Computed values

DFT (r2SCAN) predicts that SmAu4Si2 in Cmmm has a bulk modulus of 124 GPa.
r2SCAN+U gives O<sub>18</sub>Sr<sub>6</sub>Ti<sub>5</sub> in P2<sub>1</sub>/c a bulk modulus of 134 GPa.
DFT (r2SCAN) gives Ho2O3 in C2/m a bulk modulus of 165 GPa. When Ho2O3 (Mn2O3 type, Ia-3) is measured, the bulk modulus is 133.7 GPa (polycrystal, 298 K, isothermal, resonance).
DFT (r2SCAN) predicts that Ni<sub>7</sub>Sn<sub>6</sub>Zr<sub>6</sub> in P3m1 has a bulk modulus of 135 GPa.
DFT (r2SCAN) predicts that Lu3HfCo7Ga in R3m has a bulk modulus of 129 GPa.
DFT (r2SCAN) predicts that NiSiTa in F-43m has a bulk modulus of 203 GPa.
r2SCAN+rVV10 gives As<sub>2</sub>BCs<sub>3</sub> in C2/c a bulk modulus of 16 GPa.
r2SCAN+rVV10 gives ordered OsSb<sub>0.5</sub>P<sub>3.5</sub> in P1 a bulk modulus of 135 GPa.
DFT (r2SCAN) predicts that CLi<sub>25</sub>N<sub>23</sub>Zr<sub>12</sub> in Cm has a bulk modulus of 140 GPa.
r2SCAN+rVV10 predicts that Al<sub>5</sub>BeCu<sub>4</sub>LiMg<sub>9</sub>Te<sub>20</sub> in P1 has a bulk modulus of 46 GPa.
r2SCAN+D4 gives I<sub>6</sub>Nb<sub>3</sub>Te<sub>2</sub> in P3m1 a bulk modulus of 26 GPa.
r2SCAN+rVV10 gives KNaBi2Te4 in R-3m a bulk modulus of 31 GPa.
r2SCAN+rVV10 gives AsO<sub>6</sub>Re in P-1 a bulk modulus of 35 GPa.
DFT (r2SCAN) predicts that Ca<sub>36</sub>HN<sub>11</sub>Te<sub>18</sub> in C2 has a bulk modulus of 48 GPa.
DFT (r2SCAN) predicts that C<sub>3</sub>CaTh in Cmcm has a bulk modulus of 92 GPa.
DFT (r2SCAN) predicts that CrV2O4 in P1 has a bulk modulus of 159 GPa.